Relaxed structures from a DFT study of Zn at the Σ5 (310)[001] symmetric tilt grain boundary in fcc Ir

They can include metastable forms and reference structures, such as a clean host or a free molecule. Learned potentials proposed many of the starting structures, and made any amorphous part.

A periodic cell (Ir175Zn), relaxed in r2SCAN with the first 24 atoms held:
176
Lattice="7.69 6.0794 0 -7.69 6.0794 0 0 0 27.5599" pbc="T T T"
Ir -0.961 2.527 0.591
Ir 2.884 2.526 0.591
Ir -0.961 8.606 0.591
Ir 2.884 8.606 0.591
Ir -6.729 6.672 1.089
Ir -2.884 6.672 1.089
Ir 0.961 6.672 1.089
Ir 4.806 6.672 1.089
Ir -4.806 4.866 1.811
Ir -0.961 4.866 1.811
Ir 2.884 4.866 1.811
Ir -0.961 10.945 1.811
Ir -0.961 1.826 25.749
Ir -4.806 7.905 25.749
Ir -0.961 7.905 25.749
Ir 2.884 7.905 25.749
Ir -2.884 3.633 26.471
Ir 0.961 3.632 26.471
Ir -2.884 9.712 26.471
Ir 0.961 9.712 26.471
Ir -4.806 5.566 26.968
Ir -0.961 5.566 26.968
Ir 2.884 5.566 26.968
Ir 6.729 5.566 26.968
Ir -2.882 3.015 2.317
Ir 0.961 3.015 2.316
Ir -2.883 9.096 2.315
Ir 0.962 9.096 2.314
Ir -0.961 1.217 2.922
Ir -4.805 7.302 2.913
Ir -0.961 7.301 2.914
Ir 2.882 7.301 2.913
Ir -6.73 5.449 3.539
Ir -2.885 5.448 3.54
Ir 0.96 5.448 3.541
Ir 4.804 5.449 3.539
Ir -0.963 3.635 4.186
Ir 2.881 3.636 4.185
Ir -0.963 9.714 4.188
Ir 2.882 9.715 4.185
Ir 0.97 1.827 4.763
Ir -2.883 7.902 4.759
Ir 0.959 7.902 4.758
Ir 4.795 7.906 4.764
Ir -4.808 6.067 5.36
Ir -0.962 6.07 5.361
Ir 2.884 6.068 5.359
Ir 6.728 6.075 5.351
Ir -2.885 4.253 5.975
Ir 0.96 4.253 5.976
Ir 4.806 4.255 5.981
Ir 0.957 10.334 5.981
Ir -0.964 2.414 6.606
Ir 2.884 2.413 6.601
Ir -0.963 8.498 6.617
Ir 2.881 8.492 6.601
Ir -6.73 6.693 7.174
Ir -2.883 6.695 7.177
Ir 0.956 6.695 7.177
Ir 4.803 6.693 7.175
Ir -0.962 4.848 7.802
Ir -4.809 4.857 7.803
Ir 2.883 4.857 7.803
Ir -0.963 10.939 7.792
Ir -2.89 3.034 8.421
Ir 0.961 3.033 8.421
Ir -2.897 9.109 8.418
Ir 0.971 9.109 8.417
Ir -0.965 1.188 9.026
Ir -4.803 7.286 9.023
Ir -0.964 7.286 9.029
Ir 2.875 7.285 9.023
Ir -6.74 5.469 9.589
Ir -2.886 5.471 9.591
Ir 0.96 5.471 9.592
Ir 4.814 5.469 9.589
Ir -0.964 3.656 10.238
Ir 2.901 3.659 10.238
Ir 2.861 9.738 10.238
Zn -0.965 9.715 10.28
Ir 0.963 1.801 10.864
Ir -2.884 7.886 10.879
Ir 0.954 7.886 10.879
Ir 4.799 7.88 10.864
Ir -4.818 6.083 11.466
Ir -0.965 6.11 11.465
Ir 2.887 6.082 11.466
Ir 6.725 6.121 11.462
Ir -2.893 4.238 11.961
Ir 0.961 4.238 11.962
Ir 4.779 4.242 11.965
Ir 0.978 10.32 11.965
Ir -0.964 2.425 12.693
Ir 2.88 2.428 12.696
Ir -0.964 8.468 12.744
Ir 2.882 8.506 12.695
Ir -6.736 6.577 13.187
Ir -2.902 6.564 13.192
Ir 0.973 6.564 13.192
Ir 4.808 6.577 13.187
Ir -2.882 3.555 14.368
Ir 0.958 3.555 14.369
Ir -2.882 9.636 14.366
Ir 0.958 9.636 14.366
Ir -4.811 5.487 14.873
Ir -0.964 5.482 14.871
Ir 2.883 5.486 14.874
Ir 6.726 5.482 14.866
Ir 0.957 1.214 15.587
Ir -2.888 7.295 15.585
Ir 0.959 7.295 15.585
Ir 4.804 7.294 15.587
Ir -0.964 3.064 16.095
Ir 2.881 3.064 16.089
Ir -0.964 9.14 16.087
Ir 2.881 9.144 16.089
Ir -2.888 4.858 16.694
Ir 0.959 4.858 16.694
Ir 4.804 4.858 16.692
Ir 0.956 10.937 16.693
Ir -4.808 6.711 17.318
Ir -0.963 6.711 17.316
Ir 2.881 6.711 17.318
Ir 6.726 6.71 17.317
Ir -2.884 2.443 17.965
Ir 0.961 2.443 17.965
Ir -2.884 8.523 17.965
Ir 0.961 8.523 17.965
Ir -4.808 4.255 18.533
Ir -0.964 4.255 18.534
Ir 2.882 4.255 18.533
Ir -0.963 10.333 18.533
Ir -6.731 6.086 19.137
Ir -2.886 6.086 19.137
Ir 0.959 6.086 19.137
Ir 4.804 6.086 19.137
Ir -0.962 1.821 19.755
Ir -4.807 7.901 19.756
Ir -0.962 7.9 19.755
Ir 2.883 7.901 19.755
Ir -2.885 3.663 20.383
Ir 0.96 3.663 20.383
Ir -2.885 9.742 20.383
Ir 0.96 9.742 20.383
Ir -4.807 5.458 20.954
Ir -0.962 5.458 20.954
Ir 2.883 5.458 20.954
Ir 6.728 5.457 20.954
Ir 0.96 1.22 21.581
Ir -2.885 7.3 21.581
Ir 0.96 7.3 21.581
Ir 4.805 7.299 21.581
Ir -0.961 3.034 22.2
Ir 2.884 3.035 22.2
Ir -0.961 9.114 22.2
Ir 2.884 9.114 22.2
Ir -2.884 4.865 22.803
Ir 0.961 4.865 22.803
Ir 4.806 4.865 22.803
Ir 0.961 10.945 22.803
Ir -4.808 6.678 23.372
Ir -0.963 6.678 23.372
Ir 2.882 6.678 23.372
Ir 6.727 6.678 23.371
Ir -2.884 2.41 24.019
Ir 0.961 2.41 24.02
Ir -2.884 8.489 24.02
Ir 0.961 8.489 24.02
Ir -4.806 4.263 24.645
Ir -0.96 4.262 24.644
Ir 2.885 4.262 24.645
Ir -0.96 10.341 24.645
Ir -6.728 6.057 25.244
Ir -2.883 6.057 25.244
Ir 0.962 6.056 25.244
Ir 4.807 6.057 25.244

A slab (Ir175Zn), relaxed in r2SCAN with the first 24 atoms held:
176
Lattice="7.69 6.0794 0 -7.69 6.0794 0 0 0 39.18" pbc="T T F"
Ir -0.961 1.838 17.777
Ir -4.806 7.916 17.777
Ir -0.96 7.917 17.777
Ir 2.884 7.917 17.777
Ir -2.883 3.642 18.5
Ir 0.962 3.641 18.5
Ir -2.883 9.721 18.5
Ir 0.962 9.721 18.5
Ir -4.806 5.579 18.999
Ir -0.961 5.579 18.999
Ir 2.884 5.579 18.999
Ir 6.73 5.579 18.999
Ir -0.961 2.539 20.18
Ir 2.884 2.539 20.18
Ir -0.96 8.618 20.18
Ir 2.884 8.618 20.18
Ir -6.728 6.681 20.678
Ir -2.883 6.681 20.678
Ir 0.962 6.681 20.678
Ir 4.807 6.681 20.678
Ir -4.806 4.878 21.401
Ir -0.961 4.878 21.401
Ir 2.884 4.877 21.401
Ir -0.96 10.957 21.401
Ir -2.888 3.672 6.49
Ir 0.957 3.672 6.49
Ir -2.888 9.751 6.49
Ir 0.957 9.751 6.49
Ir -4.81 5.445 7.03
Ir -0.965 5.445 7.03
Ir 2.88 5.445 7.03
Ir 6.725 5.445 7.03
Ir 0.959 1.213 7.559
Ir -2.886 7.293 7.559
Ir 0.959 7.293 7.559
Ir 4.804 7.293 7.559
Ir -0.965 3.026 8.089
Ir 2.88 3.026 8.089
Ir -0.965 9.105 8.089
Ir 2.88 9.105 8.089
Ir -2.885 4.899 8.76
Ir 0.96 4.899 8.76
Ir 4.805 4.899 8.76
Ir 0.96 10.979 8.76
Ir -4.807 6.736 9.355
Ir -0.962 6.736 9.355
Ir 2.883 6.736 9.355
Ir 6.728 6.736 9.355
Ir -2.885 2.439 9.961
Ir 0.96 2.439 9.961
Ir -2.885 8.519 9.961
Ir 0.96 8.519 9.961
Ir -4.807 4.262 10.563
Ir -0.962 4.262 10.563
Ir 2.883 4.262 10.563
Ir -0.962 10.341 10.563
Ir -6.73 6.092 11.167
Ir -2.885 6.092 11.167
Ir 0.96 6.092 11.167
Ir 4.805 6.092 11.167
Ir -0.963 1.833 11.796
Ir -4.808 7.913 11.796
Ir -0.963 7.913 11.796
Ir 2.882 7.912 11.796
Ir -2.885 3.655 12.394
Ir 0.96 3.655 12.394
Ir -2.885 9.735 12.394
Ir 0.96 9.735 12.393
Ir -4.806 5.466 12.983
Ir -0.961 5.466 12.984
Ir 2.884 5.466 12.984
Ir 6.728 5.466 12.984
Ir 0.96 1.23 13.616
Ir -2.885 7.309 13.616
Ir 0.96 7.309 13.616
Ir 4.805 7.309 13.616
Ir -0.962 3.044 14.23
Ir 2.883 3.044 14.23
Ir -0.962 9.123 14.23
Ir 2.883 9.123 14.23
Ir -2.885 4.872 14.827
Ir 0.96 4.872 14.827
Ir 4.805 4.872 14.827
Ir 0.96 10.951 14.826
Ir -4.806 6.685 15.398
Ir -0.961 6.686 15.398
Ir 2.884 6.685 15.398
Ir 6.729 6.686 15.398
Ir -2.884 2.422 16.051
Ir 0.961 2.422 16.051
Ir -2.884 8.502 16.051
Ir 0.961 8.502 16.051
Ir -4.806 4.273 16.672
Ir -0.96 4.273 16.672
Ir 2.884 4.273 16.673
Ir -0.96 10.353 16.672
Ir -6.728 6.066 17.274
Ir -2.884 6.066 17.275
Ir 0.961 6.066 17.274
Ir 4.807 6.067 17.275
Ir -2.883 3.025 21.903
Ir 0.961 3.027 21.904
Ir -2.884 9.106 21.906
Ir 0.961 9.106 21.904
Ir -0.962 1.232 22.507
Ir -4.806 7.313 22.505
Ir -0.961 7.313 22.505
Ir 2.886 7.311 22.507
Ir -6.73 5.462 23.126
Ir -2.884 5.462 23.126
Ir 0.962 5.462 23.127
Ir 4.806 5.459 23.132
Ir -0.961 3.647 23.78
Ir 2.883 3.646 23.781
Ir -0.961 9.725 23.78
Ir 2.883 9.726 23.78
Ir -2.885 7.913 24.35
Ir 0.96 1.832 24.352
Ir 0.961 7.912 24.352
Ir 4.805 7.912 24.353
Ir -4.807 6.085 24.946
Ir -0.961 6.085 24.947
Ir 2.885 6.081 24.949
Ir 6.726 6.082 24.948
Ir -2.885 4.269 25.56
Ir 0.959 4.269 25.56
Ir 4.805 4.263 25.582
Ir 0.961 10.348 25.561
Ir -0.961 2.426 26.194
Ir 2.882 2.426 26.194
Ir -0.96 8.507 26.193
Ir 2.883 8.506 26.194
Ir -6.729 6.697 26.78
Ir -2.885 6.698 26.781
Ir 0.958 6.697 26.781
Ir 4.805 6.696 26.785
Ir -4.807 4.873 27.381
Ir -0.963 4.874 27.381
Ir 2.873 4.875 27.394
Ir -0.953 10.956 27.392
Ir 0.963 3.05 28.012
Ir -2.885 3.053 28.008
Ir -2.885 9.138 27.998
Ir 0.956 9.13 28.013
Ir -0.958 1.223 28.614
Ir -4.801 7.3 28.616
Ir -0.969 7.3 28.616
Ir 2.879 7.302 28.613
Ir -6.725 5.481 29.208
Ir -2.886 5.488 29.229
Ir 0.957 5.481 29.208
Ir 4.805 5.481 29.219
Ir -0.965 3.7 29.82
Ir 2.885 3.688 29.834
Ir -0.964 9.768 29.833
Ir 2.886 9.78 29.82
Ir 0.966 1.861 30.415
Ir -2.886 7.948 30.416
Ir 0.954 7.94 30.414
Ir 4.805 7.929 30.411
Ir -4.802 6.07 31.081
Ir -0.973 6.069 31.085
Ir 2.883 6.061 31.085
Ir 6.724 6.062 31.084
Ir -2.886 4.223 31.578
Ir 4.805 4.244 31.621
Ir 0.946 4.258 31.618
Ir 0.972 10.336 31.619
Ir -0.957 2.398 32.14
Ir 2.872 8.477 32.141
Ir 2.871 2.41 32.157
Ir -0.953 8.491 32.157
Ir -6.723 6.707 32.676
Zn -2.888 6.663 32.742
Ir 0.948 6.707 32.676
Ir 4.803 6.71 32.686

A slab (Ir175Zn), relaxed in r2SCAN with the first 24 atoms held:
176
Lattice="7.69 6.0794 0 -7.69 6.0794 0 0 0 39.18" pbc="T T F"
Ir -0.961 1.838 17.777
Ir -4.806 7.916 17.777
Ir -0.96 7.917 17.777
Ir 2.884 7.917 17.777
Ir -2.883 3.642 18.5
Ir 0.962 3.641 18.5
Ir -2.883 9.721 18.5
Ir 0.962 9.721 18.5
Ir -4.806 5.579 18.999
Ir -0.961 5.579 18.999
Ir 2.884 5.579 18.999
Ir 6.73 5.579 18.999
Ir -0.961 2.539 20.18
Ir 2.884 2.539 20.18
Ir -0.96 8.618 20.18
Ir 2.884 8.618 20.18
Ir -6.728 6.681 20.678
Ir -2.883 6.681 20.678
Ir 0.962 6.681 20.678
Ir 4.807 6.681 20.678
Ir -4.806 4.878 21.401
Ir -0.961 4.878 21.401
Ir 2.884 4.877 21.401
Ir -0.96 10.957 21.401
Ir -2.888 3.672 6.49
Ir 0.957 3.671 6.49
Ir -2.888 9.751 6.49
Ir 0.957 9.751 6.49
Ir -4.81 5.445 7.03
Ir -0.965 5.445 7.03
Ir 2.88 5.445 7.03
Ir 6.725 5.445 7.03
Ir 0.959 1.213 7.559
Ir -2.886 7.293 7.559
Ir 0.959 7.293 7.559
Ir 4.804 7.293 7.559
Ir -0.965 3.026 8.089
Ir 2.88 3.026 8.089
Ir -0.965 9.105 8.089
Ir 2.88 9.105 8.089
Ir -2.885 4.899 8.76
Ir 0.96 4.899 8.76
Ir 4.805 4.899 8.76
Ir 0.96 10.978 8.76
Ir -4.807 6.736 9.355
Ir -0.962 6.736 9.355
Ir 2.883 6.736 9.355
Ir 6.728 6.736 9.355
Ir -2.885 2.439 9.961
Ir 0.96 2.439 9.961
Ir -2.885 8.519 9.961
Ir 0.96 8.519 9.961
Ir -4.807 4.262 10.563
Ir -0.962 4.262 10.563
Ir 2.883 4.262 10.563
Ir -0.962 10.341 10.563
Ir -6.73 6.092 11.167
Ir -2.885 6.092 11.167
Ir 0.96 6.092 11.167
Ir 4.805 6.092 11.167
Ir -0.963 1.833 11.796
Ir -4.808 7.912 11.796
Ir -0.963 7.912 11.796
Ir 2.882 7.912 11.796
Ir -2.885 3.655 12.393
Ir 0.96 3.655 12.393
Ir -2.885 9.734 12.394
Ir 0.96 9.734 12.393
Ir -4.806 5.466 12.983
Ir -0.961 5.466 12.984
Ir 2.884 5.466 12.984
Ir 6.729 5.466 12.984
Ir 0.96 1.229 13.616
Ir -2.885 7.309 13.616
Ir 0.96 7.309 13.616
Ir 4.805 7.309 13.616
Ir -0.962 3.044 14.23
Ir 2.883 3.044 14.23
Ir -0.962 9.123 14.23
Ir 2.883 9.123 14.23
Ir -2.885 4.872 14.826
Ir 0.96 4.872 14.826
Ir 4.805 4.872 14.827
Ir 0.96 10.951 14.826
Ir -4.806 6.685 15.398
Ir -0.961 6.685 15.398
Ir 2.884 6.685 15.398
Ir 6.729 6.686 15.398
Ir -2.884 2.422 16.051
Ir 0.961 2.422 16.051
Ir -2.884 8.501 16.051
Ir 0.961 8.502 16.051
Ir -4.806 4.273 16.672
Ir -0.961 4.273 16.672
Ir 2.885 4.273 16.672
Ir -0.961 10.353 16.672
Ir -6.729 6.066 17.274
Ir -2.884 6.066 17.275
Ir 0.961 6.066 17.274
Ir 4.806 6.066 17.275
Ir -2.883 3.025 21.904
Ir 0.961 3.026 21.904
Ir -2.883 9.107 21.902
Ir 0.961 9.107 21.903
Ir -0.96 1.231 22.512
Ir -4.805 7.314 22.505
Ir -0.96 7.313 22.505
Ir 2.884 7.313 22.505
Ir -6.726 5.462 23.127
Ir -2.883 5.464 23.126
Ir 0.96 5.463 23.126
Ir 4.803 5.461 23.127
Ir -0.962 3.646 23.78
Ir 2.883 3.644 23.78
Ir -0.962 9.728 23.778
Ir 2.884 9.724 23.781
Ir 0.96 1.831 24.352
Ir -2.883 7.914 24.351
Ir 0.96 7.914 24.351
Ir 4.806 7.91 24.352
Ir -4.805 6.083 24.946
Ir -0.961 6.086 24.947
Ir 2.882 6.083 24.947
Ir 6.728 6.081 24.959
Ir -2.884 4.269 25.561
Ir 0.96 4.269 25.561
Ir 4.806 4.271 25.562
Ir 0.96 10.351 25.561
Ir -0.961 2.423 26.192
Ir 2.888 2.428 26.19
Ir -0.962 8.506 26.198
Ir 2.88 8.508 26.191
Ir -6.717 6.699 26.795
Ir -2.882 6.695 26.784
Ir 0.958 6.696 26.784
Ir 4.793 6.699 26.795
Ir -4.809 4.869 27.381
Ir -0.962 4.873 27.379
Ir 2.885 4.868 27.381
Ir -0.962 10.952 27.381
Ir -2.886 3.054 28.006
Ir 0.961 3.053 28.006
Ir -2.88 9.132 28.016
Ir 0.954 9.131 28.014
Ir -0.963 1.226 28.616
Ir -4.806 7.302 28.605
Ir -0.963 7.307 28.633
Ir 2.883 7.303 28.605
Ir -6.73 5.477 29.217
Ir -2.881 5.482 29.215
Ir 0.958 5.481 29.215
Ir 4.807 5.477 29.218
Ir -0.962 3.693 29.817
Ir 2.882 3.7 29.817
Ir -0.962 9.752 29.841
Ir 2.884 9.779 29.817
Ir 0.957 1.854 30.407
Ir -2.891 7.932 30.429
Ir 0.964 7.933 30.429
Ir 4.81 7.933 30.407
Ir 6.726 6.043 31.098
Ir -4.806 6.069 31.093
Ir -0.963 6.053 31.055
Ir 2.876 6.071 31.091
Ir -2.881 4.248 31.613
Ir 0.954 4.247 31.614
Ir 4.771 4.264 31.61
Ir 0.993 10.344 31.611
Ir -0.964 2.4 32.141
Ir 2.878 2.401 32.137
Ir 2.885 8.482 32.136
Zn -0.964 8.587 32.35
Ir -6.725 6.725 32.688
Ir -2.866 6.7 32.672
Ir 0.939 6.701 32.673
Ir 4.795 6.726 32.688

A slab (Ir176Zn), relaxed in r2SCAN with the first 24 atoms held:
177
Lattice="7.69 6.0794 0 -7.69 6.0794 0 0 0 39.18" pbc="T T F"
Ir -0.961 1.838 17.777
Ir -4.806 7.916 17.777
Ir -0.96 7.917 17.777
Ir 2.884 7.917 17.777
Ir -2.883 3.642 18.5
Ir 0.962 3.641 18.5
Ir -2.883 9.721 18.5
Ir 0.962 9.721 18.5
Ir -4.806 5.579 18.999
Ir -0.961 5.579 18.999
Ir 2.884 5.579 18.999
Ir 6.73 5.579 18.999
Ir -0.961 2.539 20.18
Ir 2.884 2.539 20.18
Ir -0.96 8.618 20.18
Ir 2.884 8.618 20.18
Ir -6.728 6.681 20.678
Ir -2.883 6.681 20.678
Ir 0.962 6.681 20.678
Ir 4.807 6.681 20.678
Ir -4.806 4.878 21.401
Ir -0.961 4.878 21.401
Ir 2.884 4.877 21.401
Ir -0.96 10.957 21.401
Ir -2.888 3.672 6.49
Ir 0.957 3.672 6.49
Ir -2.888 9.751 6.49
Ir 0.957 9.751 6.49
Ir -4.81 5.445 7.03
Ir -0.965 5.445 7.03
Ir 2.88 5.445 7.03
Ir 6.725 5.445 7.03
Ir 0.959 1.213 7.559
Ir -2.886 7.293 7.559
Ir 0.959 7.293 7.559
Ir 4.804 7.293 7.559
Ir -0.965 3.026 8.089
Ir 2.88 3.026 8.089
Ir -0.965 9.105 8.089
Ir 2.88 9.105 8.088
Ir -2.885 4.899 8.76
Ir 0.96 4.899 8.76
Ir 4.805 4.899 8.76
Ir 0.96 10.979 8.76
Ir -4.807 6.736 9.355
Ir -0.962 6.736 9.355
Ir 2.883 6.736 9.355
Ir 6.728 6.736 9.355
Ir -2.885 2.439 9.961
Ir 0.96 2.439 9.961
Ir -2.885 8.519 9.961
Ir 0.96 8.519 9.961
Ir -4.807 4.262 10.563
Ir -0.962 4.262 10.563
Ir 2.883 4.262 10.563
Ir -0.962 10.341 10.563
Ir -6.73 6.092 11.167
Ir -2.885 6.092 11.167
Ir 0.96 6.092 11.167
Ir 4.805 6.092 11.167
Ir -0.963 1.833 11.796
Ir -4.808 7.912 11.796
Ir -0.963 7.912 11.796
Ir 2.882 7.912 11.796
Ir -2.885 3.655 12.393
Ir 0.96 3.655 12.394
Ir -2.885 9.735 12.393
Ir 0.96 9.735 12.393
Ir -4.806 5.466 12.983
Ir -0.961 5.466 12.984
Ir 2.884 5.466 12.984
Ir 6.729 5.466 12.984
Ir 0.96 1.23 13.616
Ir -2.885 7.309 13.616
Ir 0.96 7.309 13.616
Ir 4.805 7.309 13.616
Ir -0.962 3.044 14.23
Ir 2.883 3.044 14.23
Ir -0.962 9.123 14.23
Ir 2.883 9.123 14.23
Ir -2.885 4.872 14.826
Ir 0.96 4.872 14.827
Ir 4.805 4.872 14.827
Ir 0.96 10.951 14.826
Ir -4.806 6.686 15.398
Ir -0.961 6.685 15.398
Ir 2.884 6.686 15.398
Ir 6.729 6.685 15.398
Ir -2.884 2.422 16.051
Ir 0.961 2.422 16.051
Ir -2.884 8.501 16.051
Ir 0.961 8.502 16.051
Ir -4.805 4.273 16.672
Ir -0.961 4.273 16.672
Ir 2.884 4.273 16.672
Ir -0.961 10.352 16.672
Ir -6.729 6.066 17.275
Ir -2.884 6.066 17.275
Ir 0.961 6.066 17.275
Ir 4.806 6.066 17.275
Ir -2.884 3.027 21.903
Ir 0.961 3.026 21.904
Ir -2.883 9.106 21.903
Ir 0.962 9.105 21.904
Ir -0.961 1.233 22.506
Ir -4.806 7.313 22.506
Ir -0.961 7.312 22.507
Ir 2.885 7.312 22.507
Ir -6.729 5.462 23.128
Ir -2.885 5.462 23.127
Ir 0.961 5.461 23.127
Ir 4.807 5.462 23.127
Ir -0.962 3.646 23.781
Ir 2.884 3.646 23.781
Ir -0.961 9.726 23.78
Ir 2.884 9.726 23.78
Ir 0.96 1.832 24.353
Ir -2.885 7.912 24.352
Ir 0.96 7.912 24.352
Ir 4.806 7.912 24.352
Ir -4.808 6.084 24.948
Ir -0.963 6.083 24.947
Ir 2.884 6.084 24.947
Ir 6.729 6.084 24.948
Ir -2.885 4.268 25.563
Ir 0.96 4.267 25.566
Ir 4.806 4.269 25.563
Ir 0.96 10.349 25.563
Ir -0.96 2.425 26.197
Ir 2.882 2.426 26.197
Ir -0.964 8.506 26.193
Ir 2.886 8.506 26.193
Ir -6.73 6.695 26.787
Ir -2.887 6.694 26.785
Ir 0.961 6.696 26.778
Ir 4.807 6.694 26.785
Ir -4.808 4.874 27.383
Ir -0.962 4.871 27.378
Ir 2.882 4.871 27.378
Ir -0.963 10.954 27.383
Ir -2.882 3.051 28.013
Ir 0.96 3.05 28.023
Ir -2.888 9.131 28.012
Ir 0.96 9.135 28.009
Ir -0.962 1.223 28.624
Ir -4.807 7.303 28.623
Ir -0.958 7.301 28.607
Ir 2.878 7.3 28.607
Ir -6.729 5.482 29.222
Ir -2.88 5.477 29.214
Ir 0.961 5.477 29.209
Ir 4.802 5.477 29.215
Ir -0.959 3.693 29.832
Ir 2.878 3.694 29.832
Ir -0.961 9.775 29.818
Ir 2.882 9.774 29.819
Ir 0.96 1.859 30.438
Ir -2.876 7.937 30.415
Ir 0.96 7.935 30.407
Ir 4.796 7.936 30.416
Ir -4.803 6.066 31.097
Ir -0.965 6.074 31.081
Ir 2.882 6.074 31.081
Ir 6.72 6.065 31.097
Ir -2.895 4.256 31.617
Ir 0.96 4.292 31.642
Ir 4.813 4.256 31.617
Ir 0.958 10.321 31.617
Ir -0.961 8.487 32.145
Ir 2.877 8.488 32.145
Ir -0.998 2.404 32.167
Ir 2.916 2.405 32.167
Ir -6.731 6.649 32.703
Ir -2.868 6.698 32.692
Ir 0.958 6.73 32.691
Ir 4.784 6.698 32.693
Zn 0.959 2.887 33.747

A slab (Ir175Zn), relaxed in r2SCAN with the first 24 atoms held:
176
Lattice="7.69 6.0794 0 -7.69 6.0794 0 0 0 39.18" pbc="T T F"
Ir -0.961 1.838 17.777
Ir -4.806 7.916 17.777
Ir -0.96 7.917 17.777
Ir 2.884 7.917 17.777
Ir -2.883 3.642 18.5
Ir 0.962 3.641 18.5
Ir -2.883 9.721 18.5
Ir 0.962 9.721 18.5
Ir -4.806 5.579 18.999
Ir -0.961 5.579 18.999
Ir 2.884 5.579 18.999
Ir 6.73 5.579 18.999
Ir -0.961 2.539 20.18
Ir 2.884 2.539 20.18
Ir -0.96 8.618 20.18
Ir 2.884 8.618 20.18
Ir -6.728 6.681 20.678
Ir -2.883 6.681 20.678
Ir 0.962 6.681 20.678
Ir 4.807 6.681 20.678
Ir -4.806 4.878 21.401
Ir -0.961 4.878 21.401
Ir 2.884 4.877 21.401
Ir -0.96 10.957 21.401
Zn -0.964 7.856 5.888
Ir -2.895 3.656 6.486
Ir 0.965 3.655 6.486
Ir -2.848 9.739 6.466
Ir 0.919 9.737 6.466
Ir -4.825 5.433 7.023
Ir -0.964 5.444 7.002
Ir 2.896 5.434 7.024
Ir 6.726 5.473 7.038
Ir -2.912 7.285 7.54
Ir 0.986 7.284 7.539
Ir 0.958 1.218 7.556
Ir 4.805 7.297 7.556
Ir -0.964 3.027 8.088
Ir 2.897 3.027 8.071
Ir 2.865 9.106 8.072
Ir -0.964 9.164 8.181
Ir -2.886 4.901 8.747
Ir 0.962 4.9 8.747
Ir 4.802 4.905 8.761
Ir 0.963 10.984 8.76
Ir -4.811 6.735 9.354
Ir -0.962 6.726 9.356
Ir 2.886 6.735 9.354
Ir 6.728 6.733 9.357
Ir -2.884 2.443 9.959
Ir 0.96 2.442 9.958
Ir -2.883 8.518 9.964
Ir 0.958 8.518 9.965
Ir -4.808 4.26 10.559
Ir -0.962 4.263 10.554
Ir 2.885 4.26 10.56
Ir -0.964 10.352 10.581
Ir -6.733 6.096 11.174
Ir -2.886 6.093 11.16
Ir 0.961 6.093 11.162
Ir 4.808 6.097 11.174
Ir -0.963 1.839 11.796
Ir -4.809 7.912 11.793
Ir -0.963 7.912 11.797
Ir 2.884 7.912 11.793
Ir -2.885 3.657 12.39
Ir 0.961 3.657 12.391
Ir -2.887 9.735 12.399
Ir 0.963 9.735 12.398
Ir -4.805 5.467 12.981
Ir -0.962 5.465 12.981
Ir 2.882 5.467 12.981
Ir 6.729 5.466 12.991
Ir 0.957 1.228 13.613
Ir -2.886 7.308 13.615
Ir 0.961 7.308 13.615
Ir 4.809 7.308 13.613
Ir -0.962 3.047 14.233
Ir 2.881 3.044 14.229
Ir -0.962 9.123 14.231
Ir 2.885 9.123 14.229
Ir -2.884 4.872 14.826
Ir 0.96 4.872 14.826
Ir 4.806 4.872 14.827
Ir 0.96 10.951 14.827
Ir -4.807 6.685 15.396
Ir -0.961 6.686 15.397
Ir 2.885 6.685 15.396
Ir 6.729 6.688 15.402
Ir 0.962 2.421 16.05
Ir -2.885 2.422 16.05
Ir -2.885 8.501 16.05
Ir 0.962 8.501 16.05
Ir -4.805 4.273 16.672
Ir -0.96 4.272 16.672
Ir 2.884 4.273 16.672
Ir -0.961 10.352 16.674
Ir -6.729 6.066 17.274
Ir -2.884 6.066 17.274
Ir 0.962 6.066 17.274
Ir 4.807 6.066 17.274
Ir -2.883 3.025 21.903
Ir 0.961 3.026 21.904
Ir -2.883 9.107 21.903
Ir 0.961 9.107 21.903
Ir -0.96 1.229 22.513
Ir -4.806 7.314 22.505
Ir -0.96 7.313 22.505
Ir 2.884 7.313 22.505
Ir -6.726 5.46 23.128
Ir -2.883 5.463 23.125
Ir 0.96 5.463 23.125
Ir 4.803 5.46 23.129
Ir -0.962 3.643 23.779
Ir 2.884 3.644 23.78
Ir -0.962 9.727 23.781
Ir 2.883 9.724 23.781
Ir 0.961 1.83 24.35
Ir 4.804 7.91 24.349
Ir -2.883 7.912 24.352
Ir 0.959 7.912 24.352
Ir -4.803 6.082 24.944
Ir -0.962 6.083 24.948
Ir 2.879 6.082 24.945
Ir 6.728 6.081 24.964
Ir -2.883 4.268 25.559
Ir 0.959 4.269 25.559
Ir 4.804 4.269 25.564
Ir 0.962 10.348 25.563
Ir -0.961 2.424 26.185
Ir 2.888 2.426 26.19
Ir -0.962 8.501 26.202
Ir 2.879 8.506 26.191
Ir -6.717 6.698 26.797
Ir -2.88 6.694 26.785
Ir 0.956 6.695 26.786
Ir 4.792 6.698 26.796
Ir -4.805 4.869 27.379
Ir -0.963 4.872 27.381
Ir 2.88 4.868 27.379
Ir -0.961 10.946 27.377
Ir -2.887 3.056 28.005
Ir 0.962 3.056 28.004
Ir -2.878 9.128 28.017
Ir 0.952 9.127 28.017
Ir -0.963 1.223 28.608
Ir -4.803 7.303 28.602
Ir -0.963 7.306 28.649
Ir 2.879 7.303 28.602
Ir -6.728 5.472 29.204
Ir -2.877 5.485 29.219
Ir 0.954 5.485 29.219
Ir 4.803 5.472 29.206
Ir -0.962 3.69 29.814
Ir 2.877 3.687 29.803
Ir 2.888 9.767 29.804
Ir -0.963 9.742 29.865
Ir 0.944 1.847 30.394
Ir 4.821 7.927 30.392
Ir -2.849 7.944 30.468
Ir 0.923 7.945 30.468
Ir 6.725 6.023 31.101
Ir -4.817 6.065 31.071
Ir -0.962 6.084 31.095
Ir 2.887 6.067 31.069
Ir -2.879 4.229 31.615
Ir 0.953 4.228 31.614
Ir 4.746 4.277 31.577
Ir 1.016 10.357 31.577
Ir -0.965 2.392 32.135
Ir 2.885 2.397 32.123
Ir 2.878 8.478 32.123
Ir -2.93 6.638 32.647
Ir 1.004 6.639 32.649
Ir -6.721 6.726 32.683
Ir 4.791 6.727 32.683
